DFT results

formula, case, theory, remark, log10 of the defect diffusion coefficient in cm²/s for charge state +2 at 100 °C, log10 of the defect diffusion coefficient in cm²/s for charge state +2 at 200 °C, log10 of the defect diffusion coefficient in cm²/s for charge state +2 at 300 °C, log10 of the defect diffusion coefficient in cm²/s for charge state +2 at 400 °C
vacant O site in amorphous In–Ga–Zn oxide (In:Ga:Zn = 2:1:1), model 7 (171 atoms/cell), DD-PBE0 + transition-state theory with r²SCAN prefactors, a learned potential made the glass; not checked against measurements; corrected for the glass's own relaxation, -18.7, -15.0, -12.7, -11.0